Calculated properties

| Formula | Case | Functional | Remark | Change in work function on coating [eV] |
|---|---|---|---|---|
| bare CoSi2(111), ending in a Si-Co-Si trilayer | ordered monolayer of the thiol C12H26S (R-SH → RS* + ½ H2, R = dodecyl), 4.1 molecules per nm², 2 per cell | r²SCAN+rVV10 on rev-vdW-DF2 geometries | this kind of calculation missed its lab check; such changes were mostly too negative | -1.80 |